Calculated properties

gaseous AlMe2(OCH2CF3), name: dimethyl(2,2,2-trifluoroethoxo)aluminium
functional: binary-encounter-Bethe (BEB) theory on Hartree-Fock orbitals with an ωB97M-V threshold
remark: not checked against measurements
electron-impact ionization rate coefficient (Maxwellian electrons, kT = 2 eV): 1.9e-16 m³/s
electron-impact ionization rate coefficient (Maxwellian electrons, kT = 3 eV): 1.8e-15 m³/s
electron-impact ionization rate coefficient (Maxwellian electrons, kT = 5 eV): 1.4e-14 m³/s
electron-impact ionization rate coefficient (Maxwellian electrons, kT = 10 eV): 8.8e-14 m³/s

α-cristobalite SiO2(101) surface with 4.9 single silanol groups per nm², N atom (in C4H12NOSi; bonded to 2 C and Si; accepting an H bond from O) of the adsorbed product of the step O-SiMe2(NMe2)* + N2O → O-SiMe(NMe2)(OMe)* + N2 (earlier: SiMe2(NMe2)2 binds at O-H and loses NMe2 as HNMe2), θ = 0.61 nm⁻²
functional: r2SCAN ΔSCF on r2SCAN+rVV10 geometries
remark: not checked against measurements; the product may have lower forms
core-level N 1s binding-energy shift (relative to N bonded to 2 C and Si in gaseous SiMe2(NMe2)2): 1.01 eV
initial-state part of the N 1s shift (relative to N bonded to 2 C and Si in gaseous SiMe2(NMe2)2): 1.59 eV
final-state (screening) part of the N 1s shift (relative to N bonded to 2 C and Si in gaseous SiMe2(NMe2)2): -0.58 eV

BN adsorbate on the Ni/Si-terminated NiSi(111) facet
functional: rev-vdW-DF2
remark: this method missed its lab check
formation energy (against BH3(g), NH3(g) and H2(g)): -1.21 eV

fluorosilicate glass (SiOF) with 7 atomic percent fluorine (model composition Si36F8O68), reaction Si-F + HBr → Si-Br + HF of one molecule with one Si-F bond, at one 1.59 Å bond picked for a low transition state, with the attacked Si bonded to 1 F and 3 O, and the leaving F to 1 Si, in the product
functional: r2SCAN+rVV10
remark: the glass is a bond-switching model
Bader charge of the attacked Si: 3.14 e
Bader charge of the molecule's Br: -0.69 e

InCp adsorbed on bare Cu(111), molecular adsorption, coverage 1.14 nm⁻²
functional: r2SCAN+rVV10
deformation energy of the surface: 0.01 eV
deformation energy of the adsorbate: 0.09 eV
interaction energy of the deformed adsorbate and surface: -1.65 eV
nonlocal dispersion term of the adsorption energy: -0.44 eV

clean Ru(0001), reaction HfCp(OMe)3 → C8H13HfO3* + H* (by C-H scission; HfCp(OMe)3 = (cyclopentadienyl)trimethoxohafnium) at a full inhibitor layer of acetylacetone (enol) (bound by Hacac → C5H7O2* + ½ H2; 2.5 per nm²), less one molecule per cell,, 1.57 nm² slab cell, gas phase at 10 Pa
functional: transition-state theory on optB88-vdW//r2SCAN+rVV10
remark: not checked against measurements; an unconfirmed saddle; assumes that the H is carried off; other bonds change too; with estimated vibrations
log10 of the net rate per site in s⁻¹, ignoring competing reactions (150 °C): -0.9
log10 of the net rate per site in s⁻¹, ignoring competing reactions (250 °C): -1.9
log10 of the net rate per site in s⁻¹, ignoring competing reactions (350 °C): -2.6

single carbon atom on a suspended single-layer 1H-WS2 membrane with one sulfur atom missing from its upper side
functional: transition-state theory on RPBE-D3(0) on r2SCAN+rVV10 geometries
remark: not checked against measurements; bonds of the sheet break open; only between two bound sites, not for getting free; rough, by a factor of ten or more; no tunnelling
log10 of the rate of crossing the barrier through the sheet in s⁻¹ (from where it lands from above, 25 °C): -71.2
log10 of the rate of crossing the barrier through the sheet in s⁻¹ (from where it lands from above, 400 °C): -24.3

zinc-blende SiC, C interstitial, 3C polytype, charge +1, spin 1/2, about D2 symmetry, nucleus: Si with 4 C at 1.88 to 1.90 Å, 3.49 Å from the atom with the most spin, mean of 4 alike
functional: PBEsol on HSE06 geometries
net spin on the atom (in its Voronoi cell): 0.001 electrons

sinoite (Si2N2O), Zn-for-Si substitution, charge -1, spin 1/2, about C1 symmetry, nucleus: N with 2 Si at 1.65 to 1.67 Å and 1 Zn at 1.93 Å, 3.02 Å from the atom with the most spin
functional: hybrid DFT (HSE06)
isotropic ¹⁴N hyperfine coupling a: 12.1 MHz
axial ¹⁴N hyperfine coupling b (A∥ = a + 2b): 2.89 MHz
quadrupole coupling eQVzz/h of ¹⁴N: -1.73 MHz
field-gradient asymmetry η: 0.25
net spin on the atom (in its Voronoi cell): 0.055 electrons
net s spin on the atom (in its PAW sphere): 0.005 electrons

SiHN(CH3)2 adsorbed on the Si-terminated C54 TiSi2(111) surface
functional: rev-vdW-DF2
remark: this method missed its lab check
formation energy (against CH4(g), NH3(g), SiH4(g) and H2(g)): 0.79 eV

SiO2 on pseudomorphic Si0.75Ge0.25(001) with the in-plane lattice constant of Si, Si dangling bond (backed by two Si and one Ge, a centre of the Pb family) near the interface, 0.9 Å into the Si0.75Ge0.25 from interface 1, total charge 0, reaction: Si• + H2O → Si-OH + H
functional: DFT (r2SCAN)
remark: one path at one site in one model; the released atom ends up bonded, not free; not checked against measurements
forward barrier: 0.99 eV

the gas-phase reaction H2O + SiH(NH2)3 → H2 + Si(OH)(NH2)3, second reactant: a molecular model of a hydride on nitride; surface modeled: silicon nitride
functional: transition-state theory with Eckart tunneling on ωB97M-V//ωB97X-D3(BJ)
remark: not checked against measurements
log10 of the reaction probability per collision (100 °C, high-pressure limit): -21.4
log10 of the reaction probability per collision (200 °C, high-pressure limit): -18.0
log10 of the reaction probability per collision (300 °C, high-pressure limit): -15.7
log10 of the reaction probability per collision (400 °C, high-pressure limit): -14.1